Simulation summary

Compound	Symmetry	System	Theory	Remark	Result
Pt<sub>4</sub>NiAl<sub>2</sub>Ru<sub>3</sub>	Amm2, #38	-	PBEsol	without LO-TO splitting	highest-frequency Γ mode without LO–TO splitting 338 1/cm
Ag<sub>3</sub>PSe<sub>4</sub>	Pmn2<sub>1</sub>, #31	+1.6% isotropic strain within the (100) plane	PBEsol0	-	theoretical electronic band gap 2.00 eV
Cd<sub>4</sub>Te<sub>3</sub>Se	P-43m, #215	+0.8% isotropic strain within the (001) plane	PET-MAD-S 1.6 (machine-learned potential)	-	atomic volume 33.8 Å³ per atom
Co<sub>2</sub>BiO<sub>6</sub>	P-31m, #162	-	HSE06	-	maximum atom-resolved spin moment 0.273 μ_B
BaSrSb<sub>2</sub>O<sub>6</sub>	Cm, #8	-	PBEsol	doubtful	hole effective mass (harmonic mean over directions) 0.749 m_e
Co<sub>5</sub>Ni<sub>2</sub>Si<sub>2</sub>Ge<sub>2</sub>	P3m1, #156	-	revTPSS	doubtful: it includes the strain energy of another functional's geometry	formation energy per atom -0.34 eV/atom
Na3TaF8	C2/c	+2% biaxial strain in the (100) plane	r2SCAN	doubtful	hole effective mass (harmonic mean over directions) 9.179 m_e
BaCoSn<sub>3</sub>	I4mm, #107	strained +3.6% in shear between [110] and [001]	PBEsol	-	density of electronic states g(E) within roughly 0.2 eV on either side of the Fermi level 0.490 states/eV per atom; strain energy 3.200 meV per atom; shearing stress 1.159 GPa